Ta5W3 (P4/mmm); WC; density of states within about 0.2 eV of the Fermi level 0.934 states/eV per atom
Pb5Se7SnZn (R3m); vdW-DF-C09; volume 27.1 Å³ per atom
C6Cl4O2 (P21/c), under biaxial strain of -1.5% in the (001) plane; rVV10; hole mass (harmonic mean over directions) 2.021 m_e; energy relative to the unstrained cell 0.416 meV/atom; mean in-plane stress, positive in tension -0.276 GPa
Al2Co3Cu (P3m1), at a pressure of 1.5 GPa; LDA (remark: doubtful); net magnetic moment 0.24 μB per atom
NiPt6Ru (P4/mmm), at the lattice parameters of RuIr6Ni; SOGGA; calculated band gap 0.00 eV
K2ZrBr5Cl (I4mm), on the lattice of Rb2ZrBr5Cl; HSE06; calculated smallest direct gap 3.939 eV
AsNa2O4Y (P2/m); HSE06; calculated band gap 2.40 eV
TiPdNi4 (F-43m), +1.2% uniaxial strain along [001]; EAM (force field); energy relative to the unstrained cell 0.822 meV/atom; uniaxial stress, positive in tension 1.720 GPa
cadmium indate (R3m); SevenNet-0 (machine-learned potential); formation energy -1.47 eV per atom
FeV (P4/nmm); r²SCAN (remark: doubtful); density of states within about 0.2 eV of the Fermi level 0.470 states/eV per atom; mean Fermi velocity 4.213 10⁵ m/s; spin polarisation near the Fermi level -6.07 %; largest spin moment on one atom 2.432 μB [measured: FeV (CsCl type, ordered, Pm-3m): ordered moment = 1.14 μB (for Fe, approximate, derived from sublattice moments of 80% ordered sample)]
AgNb2O6 (P-1); PET-OMat-S (machine-learned potential) (remark: without LO-TO splitting); highest zone-center phonon frequency 799 cm⁻¹
Al2As4B4PSb (Cm); r²SCAN; calculated smallest direct gap 0.663 eV
AlAu2InY (P4/nmm); PBEsol; volume 20.8 Å³ per atom
Be3Hg2SSe4 (R3m); HSE06; calculated smallest direct gap 1.039 eV
AlCuMgSe3 (Cm); AM05; calculated band gap 0.76 eV
VIr4Si5 (P3m1); MACE-MPA-0 (machine-learned potential); formation energy -0.47 eV per atom
Ni2RuSi4W2 (P3m1); SevenNet-0 (machine-learned potential) (remark: doubtful: it relaxed to a cell whose proportions differ from the given one's by over 8%); lowest optical phonon at the zone centre (negative if imaginary) -41.03 cm⁻¹
Nb2MoO8 (C2/m); HSE06; calculated smallest direct gap 1.628 eV
BaRa2Sc3Si3H3 (R3); r²SCAN (remark: doubtful); hole mass (harmonic mean over directions) 1.178 m_e
Mn3Co5 (Pmm2), +4.5% biaxial strain in the (001) plane; PBEsol+DMFT; largest lasting moment of a d shell in the paramagnet 1.238 μB; largest instantaneous moment of a d shell 2.431 μB; mass enhancement of the quasiparticles 2.006
LaCa6 (R-3); PBEsol; volume 39.2 Å³ per atom
AlAs3BIn (Pm), Pm-type order, 56% pairs of dissimilar atoms; PET-MAD-S 1.6 (machine-learned potential); energy relative to the P3m1 order with 33% unlike pairs -46.56 meV/atom
ClHMg (P63/mmc), under biaxial strain of +1.5% in the (11-20) plane; r²SCAN; lattice constant a 4.405 Å; lattice constant c 7.193 Å; density 1.697 g/cm³; mean distance to the nearest neighbour 2.037 Å; shortest distance from H to its first shell of neighbours 1.798 Å; longest distance from H to its first shell of neighbours 1.798 Å
Ba2YFe3O8 (P4/mmm), -1.5% biaxial strain in the (100) plane; PBEsol+DMFT; largest lasting moment of a d shell in the paramagnet 4.648 μB; largest instantaneous moment of a d shell 4.680 μB